Calculated properties

DFT (LDA) run on Cu4ZrS4 [I-42m], (001)-oriented surface, 21.4 Å thick layer finished: CBM depth below vacuum = 4.65 eV
DFT-HSE06 run on CdZn2STe2 [Imm2], (100)-oriented surface, 12.6 Å thick layer finished: CBM depth below vacuum = 3.57 eV
DFT-r2SCAN run on GdRuO4 [P21/c], (001) surface, 10.8 Å film (remark: not the ground state; doubtful) finished: CBM depth below vacuum = 4.58 eV
r2SCAN+D3(BJ)-ATM run on Mg2Cd2S3Se [Cm], (010)-oriented surface, 8.2 Å thick layer finished: CBM depth below vacuum = 3.57 eV
r2SCAN+D3(BJ) run on MgMn2O8 [P-3m1], free-standing 2D crystal, 1L finished: CBM depth below vacuum = 6.63 eV
r2SCAN+rVV10 run on MgPb4S2Se3 [R3m], (11-20)-oriented surface, 8.3 Å thick layer (remark: doubtful: the cells may differ in a second way, such as a distortion that only some of them made, so their differences needn't come from the stated change) finished: CBM depth below vacuum = 3.18 eV
DFT-r2SCAN run on Cd2HgSSe2 [Cmc2_1], (100)-oriented surface, 12.8 Å thick layer finished: CBM depth below vacuum = 4.53 eV
HSEsol run on In4S3Se3 [C2], (100)-oriented surface, 19.6 Å thick layer finished: CBM depth below vacuum = 5.41 eV
HISS run on CsPSSe2 [Immm], (110)-oriented surface, 22.7 Å thick layer finished: CBM depth below vacuum = 2.92 eV
HISS run on Mg2SiO4 (magnesium orthosilicate) [Fddd], (001)-oriented surface, 8.1 Å thick layer finished: CBM depth below vacuum = 2.71 eV
DFT-HSE06 run on Sr2MnO3F [P4/nmm], (100)-oriented surface, 5.7 Å thick layer (remark: not the ground state; doubtful) finished: CBM depth below vacuum = 2.45 eV
r2SCAN+D3(BJ) run on CaHI (calcium hydride iodide) [P4/nmm], free-standing 2D crystal, 1L finished: CBM depth below vacuum = 2.47 eV
DFT-PBEsol run on NaZnAsO4 [I-4], (100) surface, 10.2 Å film finished: CBM depth below vacuum = 4.33 eV
N12-SX run on YAlCO [P6_3mc], (11-20)-oriented surface, 3.4 Å thick layer finished: CBM depth below vacuum = 1.51 eV
SG4 run on BaHfS3 [Pnma], (001) surface, 10.4 Å film (remark: doubtful: the cells may differ in a second way, such as a distortion that only some of them made, so their differences needn't come from the stated change) finished: CBM depth below vacuum = 4.56 eV
DFT-r2SCAN run on GeTe2 (germanium ditelluride), (001) surface slab, ≈12-Å-thick layer finished: CBM depth below vacuum = 4.80 eV
DFT-HSE06 run on SrSn2Te3 [C2/m], (010) surface, 13.7 Å film finished: CBM depth below vacuum = 4.63 eV
DFT-r2SCAN run on K2NaIrH6 [Fm-3m], (110)-oriented surface, 8.5 Å thick layer finished: CBM depth below vacuum = 2.06 eV
DFT-PBEsol run on Pb2SnS3 [Pmmn], (010)-oriented surface, 12.4 Å thick layer finished: CBM depth below vacuum = 3.17 eV
r2SCAN+D3(BJ) run on HfZr4Se10 [C2/m], free-standing 2D crystal, 2-layer stack finished: CBM depth below vacuum = 5.16 eV
DFT-PBEsol run on IrAsTe, (010) film, about 12 Å thick, with S for the outermost Te finished: CBM depth below vacuum = 4.78 eV
DFT-PBEsol run on HfZrS4, V_{Zr}^{0} in a sheet, calculated in a cell of 24 atoms finished: CBM depth below vacuum = 5.27 eV
r2SCAN+rVV10 run on HfMo2O8 [P-3m1], sheet, 2 layers finished: CBM depth below vacuum = 5.43 eV
DFT-HSE06 run on MgCrF6 [P312], (11-20)-oriented surface, 9.6 Å thick layer (remark: doubtful: this k-mesh is coarse for a metal) finished: CBM depth below vacuum = 9.10 eV